Computed values

Task: estimate the vdW-DF-C09 result for a 2D slab of Hf4PtS10 (C2/m, #12) (2L).
Answer: ionization potential (IP) 6.34 eV

Q: What does BEEF-vdW give for a (100)-oriented surface of Sr2ScO3Cl (P4/nmm, #129) (film thickness 10.2 Å)?
A: The ionization potential (IP) is 4.74 eV.

Task: estimate the PBEsol+D3(BJ) result for a (100)-oriented surface of MgZnO2 (P-4m2, #115) (film thickness 8.1 Å).
Answer: ionization potential (IP) 5.53 eV

Q: What does HSE06 give for a (11-20)-oriented surface of KCuCl2 (R-3m, #166) (film thickness 9.7 Å)?
A: The ionization potential (IP) is 6.52 eV.

Q: What does PBEsol give for a (010)-oriented surface of aluminum orthoniobate (AlNbO4) (C2/c, #15) (film thickness 5.0 Å)?
A: The ionization potential (IP) is 6.78 eV.

Task: estimate the r²SCAN+rVV10 result for a 2D slab of CdSnSCl2 (Cmcm, #63) (1-layer).
Answer: ionization potential (IP) 6.42 eV

Task: estimate the HSE06 result for a (10-10)-oriented surface of Na3Ba3PBi2 (P-62m, #189) (film thickness 14.5 Å).
Answer: ionization potential (IP) 3.11 eV

Q: What does mBEEF give for a (11-20)-oriented surface of FrLuSe2 (R-3m, #166) (film thickness 10.3 Å)?
A: The ionization potential (IP) is 4.20 eV.

Q: What does HSE06 give for the (100) surface of InGa3Al2As6 (C2) (12.1 Å film)?
A: The ionization potential (IP) is 5.51 eV.

Task: estimate the HSE06 result for a (010)-oriented surface of SrMgH4 (Cmc21, #36) (film thickness 6.6 Å).
Answer: ionization potential (IP) 5.94 eV

Task: estimate the r²SCAN result for the (100) surface of Sn4GeTe5 (I4) (9.8 Å film).
Answer: ionization potential (IP) 4.58 eV

Q: What does HISS give for a (100)-oriented surface of CdHgZnS3 (P21, #4) (film thickness 12.0 Å)?
A: The ionization potential (IP) is 6.81 eV.

Q: What does r²SCAN+D4 give for a (100)-oriented surface of Mg2Zn3S5 (Imm2, #44) (film thickness 7.7 Å)?
A: The ionization potential (IP) is 6.45 eV.

Task: estimate the HSE06 result for a (100)-oriented surface of barium chromate(VI) (BaCrO4) (I41/amd, #141) (film thickness 11.7 Å).
Answer: ionization potential (IP) 7.91 eV

Q: What does r²SCAN give for a (010)-oriented surface of Sn2GeSi (Ama2, #40) (H-terminated 12.1 Å slab)?
A: The ionization potential (IP) is 4.42 eV.

Task: estimate the r²SCAN result for a (110)-oriented surface of niobium(III) nitride (NbN) (I41md, #109) (film thickness 6.1 Å).
Answer: ionization potential (IP) 2.93 eV